DFT results

crystal & symmetry & case & theory & remark & result & expt. \\
\hline
ordered Hf$_{0.75}$Ti$_{0.25}$N & I4/mmm & +2.4% equibiaxial strain in (001) & PET-MAD-S 1.6 (machine-learned potential) & - & elastic strain energy 21.66 meV atom⁻¹; mean in-plane normal stress in the tension-positive convention 12.13 GPa & - \\
LiZn$_2$InSe$_4$ & I$\bar{4}$2m & under an applied pressure of 0.5 GPa & DFT (PBEsol) & - & m$_e$* 0.14 m_e & - \\
Zn2SSe & R-3m & - & DFT (PBEsol) & - & D$_{calc}$ 5.900 g cm⁻³; mean nearest-neighbour (NN) spacing 2.551 angstrom; unit-cell parameter a 3.625 angstrom; unit-cell parameter c 17.94 angstrom; average of the 6 shortest interatomic distances from the Zn site 2.573 angstrom & - \\
β-H$_2$CoO$_2$ & - & -1.5% equibiaxial strain in (0001) & r²SCAN+rVV10 & - & volume 7.5 Å3/atom & - \\
MgLa$_2$O$_4$ & I4/mmm & [110]–[001] shear strain: +0.75% & DFT-LDA & doubtful & hole effective mass (harmonic mean over directions) 1.789 m_e & - \\
Mn$_3$Cu$_3$Sn$_2$ & P$\bar{6}$m2 & - & DFT (PBEsol) & - & DOS at E$_F$ 0.818 states/eV per atom; electron spin polarization in an energy window around E$_F$ -51.27 %; largest atomic spin magnetic moment 2.772 μB & - \\
WMoGeSi$_3$ & Amm2 & - & DFT (PBE) & doubtful & N(E) within ~0.2 eV of E$_F$ 0.113 states/eV per atom & - \\
RuAg & P4/mmm & - & r2SCAN meta-GGA & - & N(E) within ~0.2 eV of E$_F$ 0.705 states/eV per atom; ⟨v$_F$⟩ 5.155 10⁵ m/s; electron spin polarization in an energy window around E$_F$ 8.45 % & - \\
LuCoMnO$_4$ & R3m & -1.5% equibiaxial strain in (0001) & PET-OMat-S (machine-learned potential) & - & elastic strain energy 4.521 meV atom⁻¹; mean in-plane normal stress in the tension-positive convention -3.953 GPa & - \\
AuV$_3$O$_8$ & P2$_1$/m & - & r2SCAN meta-GGA & - & computed E$_{CBM}$ − E$_{VBM}$ over the mesh k-points only (may exceed the true E$_g$, taken as 0 if below 0.1 eV) 0.29 eV & - \\
MoReS$_4$ & Pm & uniaxial strain ∥ [100]: -1% & PBE+D3(BJ) & - & volume 16.9 Å3/atom & - \\
Sn2PbSi & P-4m2 & - & PET-MAD-S 1.6 (machine-learned potential) & - & frequency of the lowest Γ-point optical mode (negative values denote imaginary frequencies) 40.15 1/cm & - \\
V2SiO5 & Cmc21 & - & PBE+U & - & formation energy from the elements -2.70 eV atom⁻¹ & - \\
ordered HgS$_{0.5}$Se$_{0.5}$ & P3m1 & - & DFT (PBEsol) & - & formation energy from the elements -0.18 eV atom⁻¹ & - \\
BAl$_2$N$_3$ & Immm & - & DFT-LDA & - & computed E$_{gap}$ 2.50 eV & - \\
CoNi6Al & P4/mmm & on the lattice of TiNi6Al & DFT (PBE) & - & total magnetic moment per atom 0.59 μ_B/atom & - \\
B$_4$NPAs$_2$ & P$\bar{4}$2m & - & GFN1-xTB (tight binding) & - & polycrystalline shear modulus in the Voigt-Reuss-Hill approximation 151.8 GPa; Hill Young's modulus E$_H$ 358.1 GPa; C11 351.6 GPa; C12 104.1 GPa; C13 106.7 GPa; C33 339.1 GPa & - \\
TlAlP2 & R3m & - & PBE+D4 & - & formation energy from the elements -0.16 eV atom⁻¹ & - \\
Cd$_4$ZnS$_2$Se$_3$ & Imm2 & - & Stillinger-Weber (force field) & - & volume 25.5 Å3/atom & - \\
anatase HfO$_2$ & - & - & DFT (PBE) & without LO-TO splitting & highest-frequency Γ mode without LO–TO splitting 631 1/cm & HfO2 (monoclinic, P21/c): highest zone-centre phonon 774 cm⁻¹ (highest Raman-active mode, Raman spectroscopy) \\
Ni$_3$O$_4$ spinel & - & +2% equibiaxial strain in (001) & DFT (PBEsol) & - & N(E) within ~0.4 eV of E$_F$ 0.652 states/eV per atom; elastic strain energy 5.075 meV atom⁻¹; mean in-plane normal stress in the tension-positive convention 4.160 GPa & - \\
Li$_4$NCl & R$\bar{3}$m & - & HSE06@PBE & - & computed minimum vertical band gap 3.105 eV & - \\
CoNi$_2$Cu$_2$ & R3m & - & DFT (PBE) & - & formation energy from the elements 0.03 eV atom⁻¹ & - \\
WSSe & - & two-dimensional crystal, biaxial in-plane strain ε = -1% & DFT (PBE) & doubtful & electron affinity 3.97 eV & - \\